| formula | symmetry | system | theory | remark | result | lab value |
|---|---|---|---|---|---|---|
| MgO | Fm-3m | Au substituting for Mg, 12.5% Au | HSE06 hybrid DFT | doubtful | calculated largest spacing between adjacent energy levels near the Fermi level 1.673 eV | undoped MgO (Fm-3m): band gap 7.8 eV (direct) |
| cubic Laves phase Mg2La | - | - | DFT (PBEsol) | - | near-Fermi-level density of states (DOS, window half-width ≈ 0.4 eV) 1.000 states/eV per atom | - |
| HfB2 (hafnium boride) | No. 164 | point defect V_Hf^×, 54-atom cell, B-rich | r2SCAN meta-GGA | - | formation enthalpy 2.02 eV | - |
| KSbO3 | R-3 | Ge substituting for Sb, 1 in 8 | DFT (PBE) | - | unit cell dimension a 5.462 Å; unit-cell edge length c 18.50 Å; average of the 6 shortest interatomic distances from the doping site 1.945 Å; change in cell volume per atom -1.137 % | - |
| CuO (copper oxide) | No. 186 | (10-10) face, 8.1 Å film | DFT-LDA | - | average nearest-neighbour interatomic distance 1.853 Å; slab thickness between the outermost nuclei 6.249 Å; separation of the closest pair of atoms 1.802 Å | - |
| BiSb3Se2Te4 | No. 6 | 2D sheet, 1 layer | HSE06@PBE | doubtful | EA 3.89 eV | - |
| GaAl6 intermetallic | No. 12 | - | DFT (PBEsol) | - | separation of the closest pair of atoms 2.834 Å | - |
| Ti4Nb2C3N3 | No. 6 | - | LAK | - | ΔEf -1.16 eV/atom | - |
| SrAl2Si2 (strontium aluminum silicide) | No. 164 | (11-20) face, 6.3 Å film | DFT (PBEsol) | - | average nearest-neighbour interatomic distance 2.606 Å; slab thickness between the outermost nuclei 4.493 Å; separation of the closest pair of atoms 2.450 Å | - |
| ReSTe | F-43m | - | r2SCAN meta-GGA | - | calculated energy gap 0.23 eV | - |
| MgCl2 (magnesium chloride) | No. 136 | under -1% of biaxial strain in the (001) plane | HSE06@PBE | - | calculated largest spacing between adjacent energy levels near the Fermi level 5.983 eV; calculated HOMO-LUMO gap 5.983 eV | unstrained MgCl2 (R-3m): band gap 9.2 eV |
| 1T-TaS2 | - | 2D sheet, 4 layers | r2SCAN meta-GGA | - | near-Fermi-level density of states (DOS, window half-width ≈ 0.2 eV) 0.464 states/eV per atom | - |